{"formula": "SnSiO₄", "sg": "P3₁21", "xc": "r²SCAN with the gap of HSE06, with independent particles", "largest principal refractive index in the long-wavelength limit": 1.67, "WDD single-effective-oscillator energy Eo [eV]": 11.0}
{"formula": "Sr₃Ta₂O₈", "sg": "R3̄m", "xc": "r²SCAN with the gap of HSE06, with independent particles", "largest principal refractive index in the long-wavelength limit": 1.87, "WDD single-effective-oscillator energy Eo [eV]": 10.6}
{"formula": "KLa2NbO6", "sg": "C2/m", "xc": "r²SCAN with the gap of HSE06, with independent particles", "largest principal refractive index in the long-wavelength limit": 1.97, "WDD single-effective-oscillator energy Eo [eV]": 9.6}
{"formula": "M'-YTaO4", "sg": "P2/c", "xc": "r²SCAN with the gap of HSE06, with independent particles", "largest principal refractive index in the long-wavelength limit": 2.09, "WDD single-effective-oscillator energy Eo [eV]": 9.9}
{"formula": "BaSr3O4", "sg": "Pm-3m", "xc": "r²SCAN with the gap of HSE06, with independent particles", "largest principal refractive index in the long-wavelength limit": 1.85, "WDD single-effective-oscillator energy Eo [eV]": 9.5}
{"formula": "Zr₃GeO₈", "sg": "I4̄2m", "xc": "r²SCAN with the gap of HSE06, with independent particles", "largest principal refractive index in the long-wavelength limit": 2.11, "WDD single-effective-oscillator energy Eo [eV]": 10.0}
{"formula": "ottemannite tin sesquisulfide", "sg": "Pnma", "xc": "r²SCAN with the gap of HSE06, with independent particles", "largest principal refractive index in the long-wavelength limit": 3.14, "WDD single-effective-oscillator energy Eo [eV]": 3.8}
{"formula": "ilmenite sodium bismuthate", "xc": "r²SCAN with the gap of HSE06, with independent particles", "largest principal refractive index in the long-wavelength limit": 2.01, "WDD single-effective-oscillator energy Eo [eV]": 7.0}